DFT results

1. orthorhombic In5GaP4Sb2 [Pmm2]: BEEF-vdW average volume per atom 28.9 Å3/atom
2. tetragonal MnCoP2 [P4/mmm], at 6 GPa: HSE06 mean density of states in a window of roughly ±0.4 eV centred on E_F 0.407 states/eV per atom, Voigt–Reuss–Hill shear modulus 103.5 GPa, polycrystalline Young's modulus (Hill) 276.4 GPa, Poisson's ratio (Hill) 0.335, longitudinal wave velocity of the polycrystalline aggregate 7.575 km/s, transverse elastic wave velocity in the polycrystal 3.777 km/s
3. orthorhombic WTi2Al3 [Amm2], -2.4% uniaxial strain along [001]: r2SCAN a 4.027 Å, b lattice parameter 3.826 Å, length of lattice vector c 12.12 Å, density 6.414 g/cm3, avg. NN distance r_NN 2.751 Å, minimum distance from W to its nearest neighbors 2.734 Å
4. trigonal MgIn2SnO6 [P-3m1], on the lattice of MgGa2SnO6: rev-vdW-DF2 onset of the high-absorption region (α ≥ 10/μm) 2.685 eV, spectral reflectance at 589 nm 15.98 %, refractive index at 589 nm 2.291, absorption index k at 589 nm 0.277, refractive index at 193 nm 1.961, absorption index k at 193 nm 0.659
5. tetragonal TiRuNi2Ge2 [P4mm]: r2SCAN lowest ω_opt(Γ) (< 0 if imaginary) 68.01 1/cm
6. rhombohedral Sr2PdAl [R3m]: PBEsol (remark: without LO-TO splitting) highest optical phonon frequency at Γ 284 1/cm
7. Mg4SeSTe2 [Aem2]: PBEsol Voigt–Reuss–Hill shear modulus 13.88 GPa, polycrystalline Young's modulus (Hill) 37.66 GPa, Poisson's ratio (Hill) 0.357, longitudinal wave velocity of the polycrystalline aggregate 4.293 km/s, transverse elastic wave velocity in the polycrystal 2.026 km/s
8. orthorhombic Nb11Ru [Immm]: BEEF-vdW mean density of states in a window of roughly ±0.4 eV centred on E_F 1.136 states/eV per atom
9. cubic Cs2NaCoC6N6 [Fm-3m], +2.4% biaxial strain in the (001) plane: DD-r2SCANH computed E_g 9.74 eV
10. monoclinic MnMoFe2As4 [Pm]: HISS net spin moment 1.10 μB per atom
11. tetragonal In2Al3As4Bi [I-4m2]: PBEsol formation energy -0.20 eV/atom
12. tetragonal Zr4RuRh [P4/mmm]: r2SCAN a 3.297 Å, length of lattice vector c 10.57 Å, density 8.225 g/cm3, avg. NN distance r_NN 2.840 Å
13. tetragonal LaAg2O4 [I41/a], +0.75% biaxial strain in the (001) plane: HSE06 computed E_g 0.00 eV
14. Rb2AgNiF6 [Fm-3m]: WC mean density of states in a window of roughly ±0.2 eV centred on E_F 0.147 states/eV per atom, spin polarization near E_F 99.14 %, largest local spin magnetic moment μ_spin 1.068 μB
15. hexagonal MoCu3Co2 [P-6m2]: PBEsol average volume per atom 12.0 Å3/atom
16. orthorhombic MgAg2TeSe4 [Imma], +1% biaxial strain in the (010) plane: r2SCAN first-shell Se bond distance (max.) 2.935 Å, strain along the (010) plane normal -1.056 %
17. orthorhombic AgTlMnTe2 [F222]: evGW0@r2SCAN computed E_g 1.49 eV
18. orthorhombic TaMnIr2 [Pmmm], +1.5% biaxial strain in the (001) plane: LDA (remark: not the ground state) mean density of states in a window of roughly ±0.4 eV centred on E_F 0.901 states/eV per atom, largest local spin magnetic moment μ_spin 1.900 μB
19. B3 BeTe, -2.4% uniaxial strain along [110]: HSE06 computed E_g 2.41 eV [expt.: unstrained BeTe (F-43m): band gap 2.8 eV]
20. orthorhombic Hf2ZrMoN2 [Amm2]: HSE06 formation energy -1.03 eV/atom
21. triclinic C26H8Br2F14N2O4 [P-1]: HISS+SOC computed E_g 2.70 eV
22. orthorhombic TiPd3 [Pmmn], +1.5% biaxial strain in the (001) plane: PBEsol strain energy 5.973 meV per atom, average in-plane stress (σ_xx + σ_yy)/2 (tensile > 0) 4.528 GPa
23. Cr4Zn2CO [P-3m1]: r2SCAN (remark: not the ground state; doubtful) elastic modulus C33 370.0 GPa, elastic modulus C44 121.4 GPa, Poisson's ratio (Hill) 0.242, longitudinal wave velocity of the polycrystalline aggregate 7.071 km/s, transverse elastic wave velocity in the polycrystal 4.126 km/s, elastic-constant Debye temperature T_D 619.2 K
24. trigonal Al3VC2P2 [P-3m1]: HSEsol computed E_g 0.00 eV
25. hexagonal Hf2GaN [P63/mmc]: r2SCAN mean density of states in a window of roughly ±0.2 eV centred on E_F 0.279 states/eV per atom
26. YGaO3 [R3c]: PBEsol conduction-band effective mass 0.45 m_e
27. orthorhombic TiNiCu4Al2 [Pmmm], +2% biaxial strain in the (010) plane: r2SCAN mean density of states in a window of roughly ±0.2 eV centred on E_F 0.551 states/eV per atom
28. tetragonal Cd2GeS4 [I-42m]: PBEsol harmonic average of the effective mass of holes over crystal directions 0.841 m_e, Voigt–Reuss–Hill shear modulus 14.57 GPa, polycrystalline Young's modulus (Hill) 38.11 GPa, elastic modulus C11 47.12 GPa, elastic modulus C12 21.22 GPa
29. HfZrIr2Co2In2 [P-4m2], -2.4% biaxial strain in the (001) plane: HSE06 net spin moment 0.25 μB per atom
30. hexagonal Co3GaGe2 [P6/mmm]: LDA (VWN) mean density of states in a window of roughly ±0.2 eV centred on E_F 0.886 states/eV per atom, spin polarization near E_F -22.78 %, largest local spin magnetic moment μ_spin 0.136 μB
31. tetragonal YScTa2O8 [I-4]: r2SCAN conduction-band effective mass 2.84 m_e
32. tetragonal MgPdRuGe2 [I-4m2]: MACE-MPA-0 (machine-learned potential) lowest ω_opt(Γ) (< 0 if imaginary) 75.50 1/cm